Simulation summary

formula, symmetry, theory, volume per atom [Å³/atom]
PdCu2Al, P4/mmm, MACE-MPA-0 (machine-learned potential), 13.3
Ca4Sb2S, I-42d, r2SCAN, 28.5